Q: What does PBE give for ordered Sn$_{0.75}$Si$_{0.25}$O$_{2}$ (No. 47) ((010) biaxial strain, ε = +1%)?
A: The longest center-to-vertex distance in the Si coordination polyhedron is 1.966 Å and the strain perpendicular to the (010) plane is -0.410 %.

Q: What does PBEsol give for Bi$_{4}$PO$_{4}$Br (No. 12) (remark: without LO-TO splitting)?
A: The maximum zone-center phonon frequency (no LO-TO splitting) is 481 cm^-1.

Q: What does HSE06@PBE give for Ba$_{2}$LaTaO$_{6}$ (No. 148) ((0001) biaxial strain, ε = +3%)?
A: The calculated minimum direct energy gap is 5.143 eV.

Task: estimate the MACE-MPA-0 (machine-learned potential) result for Cu$_{2}$ZnSiSe$_{4}$ (copper zinc silicon selenide) (No. 82).
Answer: atomic volume 21.9 Å3/atom